| Formula | Symmetry | System | Method | Remark | Result |
|---|---|---|---|---|---|
| (001)-oriented monoclinic ZrO2 after surface hydroxylation (7.5 × 10¹⁴ OH/cm² in bridging sites) | - | surface O atom (bonded to 2 Zr, and to Hf of the adsorbate; 0.7 Å below the adsorbate-free surface's top heavy atom; one of 2 alike) beside the adsorbed product of the step O-H* + Hf(NMe2)4 → O-Hf(NMe2)3* + HNMe2, coverage 0.93 per nm² | PBEsol ΔSCF on r²SCAN+rVV10 geometries | its lab check passed, but had no case like this; the product may have lower forms | BE(O 1s) relative to E_vac of the surface prior to adsorption (single-line experimental calibration) 534.75 eV; O 1s BE shift from the substrate signal -0.39 eV |
| pre-reaction complex for the gas-phase abstraction reaction SnCl2 + GeH3 → SnCl + GeH3Cl | - | doublet | ωB97M-V//ωB97X-D3(BJ) | not checked against measurements | ΔH_298 with respect to the isolated reactants -75.9 kJ/mol |
| Mg-doped InSb (F-43m, 9.0×10²⁰ cm⁻³, 6.25% of In sites substituted) | - | periodic array of neutral dopants, at the undoped r2SCAN+rVV10 lattice, no spin-orbit coupling | r2SCAN | the same calculation in HSE06 missed its lab check | blue shift of the absorption edge 0.743 eV; hole conductivity effective mass 0.420 m0; unscreened plasma frequency 1.72 eV |
| H-decorated V_N near the interface between Si3N4 and the polar Al0.25Ga0.75N surfaces | - | 1.4 Å into the amorphous Si3N4 from interface 2, the N face, (000-1), of Al0.25Ga0.75N against Si3N4 | HSE06 | one site in one model; this method missed its lab check | isotropic part of the 29Si hyperfine tensor at the atom with the largest spin, charge state +1 -609.2 MHz |
| shorted capacitor of tetragonal (P42/nmc) ZrO2 (100) between RuAl(110) electrodes | - | 8 cation planes thick, clamped to the polar phase's lattice, pseudocubic indices, fourfold axis in the plane along the polar phase's long axis, CsCl-type RuAl strained to fit the film, abrupt single-domain model | spin-polarized r²SCAN+rVV10 on geometries relaxed without spin | not checked against measurements | energy relative to the same capacitor with the film in the polar phase 24 meV per formula unit |
| As_Ga close to the Al2O3–GaAs(001) interface, GaAs As-terminated | - | 5.2 Å into the GaAs from interface 2, the lower As-terminated (001) face of GaAs against Al2O3, at a site bonded to 4 As | r2SCAN | one site in one model; shallow levels aren't counted | preferred charge state in the p-type limit (Fermi level at the GaAs VBM) 2 e; equilibrium charge state with EF at the conduction band edge of GaAs 0.00 e |
| bare w-ZnO(10-10) | - | C atom (in C2H6Al; bonded to 3 H and Al, and to Zn of the surface) of the adsorbed product of the step AlMe3 → AlMe2* + Me*, coverage 0.75 per nm² | HSE06 ΔSCF on r²SCAN+rVV10 geometries | its lab check passed, but had no case like this; the product may have lower forms | BE(C 1s) relative to E_vac of the surface prior to adsorption (single-line experimental calibration) 289.10 eV |
| corundum (alumina) | - | Si_Al–Cl_O, charge +1, spin 1/2, about C1 symmetry, nucleus: Al with 5 O at 1.78 to 2.01 Å and 1 Cl at 2.12 Å, 4.1 Å from the atom with the most spin | HSE06 | this charge is never the stable one | quadrupole coupling constant CQ(²⁷Al) -5.49 MHz; EFG asymmetry (Vxx − Vyy)/Vzz 0.67; net spin within the atom's Voronoi cell 0.010 electrons; s-orbital spin population in the atom's PAW sphere 0.002 electrons; PAW-sphere p spin population of the atom 0.002 electrons; integrated d spin density inside the atomic PAW sphere 0.002 electrons |
| otherwise H-covered GaN(0001) | - | reaction H2O(g) + CH3* → OH* + CH4(g) (exchange with a surface group; the molecule's H atom bonds to the surface group's C atom, and the rest of the molecule stays on the surface) at a surface Ga atom, H on three top atoms in four, a neighbouring Ga bears H, 1.05 nm² cell | HSE06-D3(BJ)//r²SCAN+rVV10 | not checked against measurements | barrier height referenced to the adsorbed state 0.91 eV; ΔE‡ measured from the infinitely separated reactants -0.42 eV; reverse barrier from the adsorbed products 0.46 eV |
| V_O defect in amorphous Ga2O3 | - | 180-atom sample no. 7, Fermi level at the conduction band minimum, against ½O2 | HISS | a learned potential made the glass; not checked against measurements; corrected for the glass's own relaxation | lowest defect formation energy over all sites, charge state +2 3.99 eV |
| a-In–Ga–Zn–O with cation ratio In:Ga:Zn = 1:2:1 | - | Zn atom (bonded to 5 O; 3.97 Å from the defect) at an O vacancy (charge 0; the missing O was bonded to 1 In and 2 Ga; nearest metals Ga at 1.6 Å, In at 1.9 Å, Ga at 2.4 Å, Zn at 2.8 Å and In at 3.6 Å) | r2SCAN | not checked against measurements; a learned potential made the glass; with the core hole its sign may differ | initial-state Zn 1s core-level binding energy shift relative to the Zn average in the defect-free film -0.55 eV; initial-state Zn 1s core-level shift (CLS) from the same atom's binding energy in the pristine structure -0.13 eV |
| CH2OH adsorbed at Rh(111) with 2.5 nm⁻² of pre-adsorbed Me-amd | - | 1.57 nm² cell, Me-amd: N,N'-dimethylacetamidinate | RPBE//rev-vdW-DF2 | the same calculation in rev-vdW-DF2 missed its lab check on clean surfaces; the clean surface's cell may differ in width | adsorption energy difference from the bare surface (positive if weaker) 0.34 eV |
| shorted FeCAP made of (001)-oriented Pca21 ZrO2 and Mo(110) electrodes | - | 8 cation planes thick, bcc Mo strained to fit the film, abrupt single-domain model, polarization counted from cubic fluorite, with 1/2 F added for each outermost cation at its top interface, at the top electrode | RPBE on r²SCAN+rVV10 geometries | the same calculation in r2SCAN+rVV10 missed its lab check; includes any change in the interface's bonding | change in electron Schottky barrier height on polarization reversal (P away from minus toward the electrode) -0.10 eV |
| HF on the (0001) surface of ruthenium precovered with 11.8 fluorine atoms per nm² | - | 1.02 nm² cell | optB88-vdW//rev-vdW-DF2 | the same calculation in rev-vdW-DF2 missed its lab check on clean surfaces; an adsorbed state may be short-lived; it binds differently on the clean surface | adsorption energy difference from the bare surface (positive if weaker) -0.43 eV |
| bare MgO(100) | - | band of the Mg-N stretch of N bonded to two C and Mg (mixed with the skeletal bend at N bonded to two C and Mg; motion of the slab's own bonds; one mode per cell) at the reacting site after the step SiMe3(NMe2) → SiMe3* + NMe2*, 1.4 nm² cell | rev-vdW-DF2 | not checked against measurements; the product may have lower forms; less sure, as it couples to atoms that were held | IR intensity per cell from the dynamic dipole normal to the surface 36 km/mol |
| single Sn adatom at a triangular-microfacet step edge (B step) on the (111) face of Pt | - | - | transition-state theory on r²SCAN+rVV10 with PBEsol's prefactor | this method missed its lab check on barriers; the slab's magnetism may be an artefact | hopping rate per path for step descent at 25 °C 22000 s⁻¹; hopping rate per path for step descent at 100 °C 820000 s⁻¹; hopping rate per path for step descent at 250 °C 5.1e+07 s⁻¹; hopping rate per path for step descent at 400 °C 5e+08 s⁻¹ |
| H-substituted α-Ga2O3 (R-3c) ([H] = 1.3×10²¹ cm⁻³, 2.08% of O sites) | - | periodic array of neutral dopants, at the undoped r2SCAN lattice, no spin-orbit coupling | HSE06 on r²SCAN geometries | this method missed its lab check | computed ΔEg on doping (host-like band edges) 0.086 eV |
| the gas-phase oxidative addition PtCl2(CO)2 + GeH4 → PtH(GeH3)Cl2(CO)2 | - | - | ωB97X-D3(BJ) | - | Ge···H distance for the cleaved bond in the product 2.81 Å; Mayer bond order between the formerly bonded Ge and H atoms in the product 0.05; new Pt–Ge bond length in the product 2.44 Å; Mayer bond order (MBO) of the newly formed Pt–Ge bond in the product 0.70; new Pt–H bond length in the product 1.56 Å; Mayer bond order (MBO) of the newly formed Pt–H bond in the product 0.78 |
| InGaZnO4 (amorphous, low density, 5.24 g/cm³) | - | O vacancy holding one H (charge 0; as H on metal; the missing O was bonded to 2 In and 2 Zn; nearest metals In at 2.0 Å, Zn at 2.2 Å, Zn at 2.2 Å, In at 2.2 Å and Ga at 2.7 Å) | HSE06 | not checked against measurements; a learned potential made the glass; a separate and much higher structure than the next lower charge's; it may ionize in a larger cell | energy of charge state q minus the mean energy of states q−1 and q+1 (q is never stable when positive) 2.39 eV |
| 4H-SiC | P63mc | As on Si's site next to Mg on Si's site, 4H polytype, charge -1, C1 symmetry, local vibrational mode: the 3rd highest of 5, mostly of atoms other than the defect's Mg, in a phonon gap | r2SCAN | its lab check passed, but had no case like this; the structure may be metastable in r2SCAN | ω_harm 709 cm-1; ω_harm (²⁶Mg substituted for ²⁴Mg at the defect Mg) 708 cm-1; harmonic frequency with ¹³C replacing one ¹²C atom 2.09 Å from the defect's Mg 692 cm-1 |
| IrCl3* dissociation to IrCl2* + Cl* on B/Ir(111) with 21.3 B atoms/nm² | - | 1.03 nm² cell | RPBE//rev-vdW-DF2 | the barrier may be too high, as the path starts above the reactants' lowest state; the saddle has no imaginary mode on a rigid slab; the surface itself rearranges; the search may have missed a lower arrangement of the layer; the clean surface's value is doubtful | ΔΔE_TS (covered − clean, each vs. gas phase) -0.90 eV |
| a-In–Ga–Zn–O with cation ratio In:Ga:Zn = 4:2:3 | - | O atom (bonded to 4 In; 3.99 Å from the defect) at an O vacancy with one H 2.2 Å away (charge -1; as H on metal; the missing O was bonded to 1 In, 1 Ga and 2 Zn; the metals nearest to the vacant site are Zn at 1.4 Å, Ga at 1.5 Å, Zn at 2.0 Å, In at 2.4 Å and Zn at 3.4 Å) | HSE06 on r²SCAN geometries | such values missed their lab check; a learned potential made the glass; it may ionize in a larger cell; metals trap two of the electrons, and in HSE06 such forms are almost never as stable as charge +1 | nuclear quadrupole coupling constant C_Q of ¹⁷O 2.35 MHz |
| amorphous In-Ga-Zn oxide (In:Ga:Zn = 3:1:1) | - | O atom (bonded to 2 In, 1 Ga and 1 Zn; 3.85 Å from the defect) at interstitial H (charge +1; as a hydroxyl; nearest metals Zn at 2.3 Å, In at 2.6 Å, In at 2.6 Å, In at 2.6 Å and In at 3.0 Å) | HSE06 on r²SCAN geometries | such values missed their lab check; a learned potential made the glass; the structure isn't a minimum in HSE06; includes a lasting rearrangement of the glass | nuclear quadrupole coupling constant C_Q of ¹⁷O 4.10 MHz |
| rhombohedral LaAlO3 | R-3c | N on O's site | HSE06 | - | shortest N–O bond length, q = +3 1.44 Å; displacement of N from the lattice site in charge state +3 1.38 Å; shortest N–Al bond length, q = 0 1.94 Å; displacement of N from the lattice site in charge state 0 0.02 Å; shortest N–Al bond length, q = -1 1.89 Å; displacement of N from the lattice site in charge state -1 0.02 Å |
| outward migration of phosphorus at the Ni/Si-terminated (111) surface of NiSi | - | axes b < a < c, 1.3 P atoms/nm², from its most stable site 2.15 to 4.3 Å deep to that up to 2.15 Å deep | r²SCAN+rVV10 on rescaled rev-vdW-DF2 geometries | not checked against measurements; metastable, as a structure with a displaced host atom lies over 1 eV lower; the saddle leads to a state with a displaced host atom; not the effective barrier, as the route passes a lower minimum that would trap the atom | energy of the saddle point relative to the starting site, without zero-point energy 0.01 eV |
| gaseous SnFCl2 | - | name: dichlorofluorotin | binary-encounter-Bethe (BEB) theory on G0W0 levels//ωB97X-D3(BJ) | not checked against measurements | Maxwellian-averaged ionization rate coefficient at an electron temperature of 2 eV 1.8e-16 m³/s; Maxwellian-averaged ionization rate coefficient at an electron temperature of 3 eV 1.8e-15 m³/s; Maxwellian-averaged ionization rate coefficient at an electron temperature of 5 eV 1.4e-14 m³/s; Maxwellian-averaged ionization rate coefficient at an electron temperature of 10 eV 7.5e-14 m³/s |
| gaseous SeCl(NCO) | - | name: chloro(isocyanato)selenium | binary-encounter-Bethe (BEB) theory on G0W0 levels//ωB97X-D3(BJ) | this method missed its lab check | peak electron-impact TICS 11.7 Å² |
| rutile germanium dioxide | - | Tc_Ge, charge +1, spin 1, about C2h symmetry, nucleus: Ge with 6 O at 1.85 to 1.91 Å, 2.93 Å from the atom with the most spin, mean of 2 alike | r²SCAN on HSE06 geometries | the ground state is unsure; the isotropic part lacks core polarization | isotropic hyperfine coupling A_iso of the ⁷³Ge nucleus -18.8 MHz; uniaxial part (A∥ − A_iso)/2 of the Ge-73 hyperfine tensor -0.50 MHz |
| N2H4/Si(111):Cl, with each top-layer Si bonded to a single Cl | - | coverage 0.87 per nm², intact | rev-vdW-DF2//r²SCAN+rVV10 | not checked against measurements | adsorbate binding energy Eb (more negative = stronger binding) -0.18 eV |
| mono-H-terminated Ge(111), one H per top-layer Ge | - | etch step (*Ge)2GeBr2 + Br2(g) → (*Ge)GeBr3 + *GeBr (Br2 breaking the Ge-Ge back bond; once the site has reacted with 1 HBr), 1.25 nm² cell | HSE06-D3(BJ)//r²SCAN+rVV10 | not checked against measurements | reaction energy relative to the separated reactants, at the most favorable site found -0.99 eV |
| otherwise bare GaSb(110) | - | reaction PH3(g) + CH3* → PH2* + CH4(g) (exchange with a surface group; the molecule's H atom bonds to the surface group's C atom, and the rest of the molecule stays on the surface) at a surface Ga atom, a neighbouring Sb bears H, 1.58 nm² cell | ωB97M-V//r²SCAN+rVV10 | not checked against measurements | barrier height referenced to the adsorbed state 1.50 eV; ΔE‡ measured from the infinitely separated reactants 0.65 eV; reverse barrier from the adsorbed products 1.60 eV |
| niobium trialuminide | I4/mmm | La_Nb | optB86b-vdW on r²SCAN geometries | not checked against measurements | solution energy of La relative to bulk La and bulk Nb 2.68 eV |